| Compound | Symmetry | Functional | Computed band gap E_g [eV] |
|---|---|---|---|
| La2AuInSe5 | Cmc21 | hybrid DFT (HSE06) | 1.5 |
| LaPd7Zn5 | Imm2 | DFT (r2SCAN) | 0.0 |